Simulation summary

triclinic CaGeO7SiZr [P1] / PBEsol / shear modulus (Hill average): 57.48 GPa / Young's modulus (Hill average): 151.1 GPa / highest zone-centre vibration of the computed cell: 923.4 cm⁻¹ / Poisson's ratio (Hill average): 0.315 / longitudinal speed of sound in a polycrystal: 7.273 km/s / transverse speed of sound in a polycrystal: 3.782 km/s
Ta2ZrN3 [Ima2] / PET-OMat-S (machine-learned potential) / shear modulus (Hill average): 161.8 GPa / Young's modulus (Hill average): 403.7 GPa / Poisson's ratio (Hill average): 0.248 / longitudinal speed of sound in a polycrystal: 6.520 km/s / transverse speed of sound in a polycrystal: 3.775 km/s / elastic Debye temperature: 543.8 K